At the r²SCAN level, a substrate-free layer, 0.76 nm thick, parallel to the (110) plane of Cu (copper) (Fm-3m, no. 225) (slab of 6 atomic layers, ordered Cl adlayer (5.5 atoms/nm²) on the top surface, 300 K, transport along [1-10]) (remark: not checked against measurements) shows a ballistic conductance per width (Fermi level shifted by -0.2 eV) of 7.98 G₀/nm, a ballistic conductance per width (Fermi level shifted by -0.1 eV) of 7.50 G₀/nm, a ballistic conductance per width (Fermi level shifted by +0.1 eV) of 9.20 G₀/nm and a ballistic conductance per width (Fermi level shifted by +0.2 eV) of 9.36 G₀/nm.